DFT results

According to PET-MAD, on structures that it relaxed and DFT didn't, the (11-22) surface of Zr5Sn3S (P63/mcm) (remark: on (11−22), next to Zr) has a MLIP activation barrier E_a for dissociation of adsorbed N2 at MLIP-optimized geometries of 0.93 eV, a transition-state energy for N2 dissociation (MLIP energies and geometries) of -1.31 eV and an E_ads(dissociated N2, adjacent fragments, MLIP//MLIP) of -3.35 eV.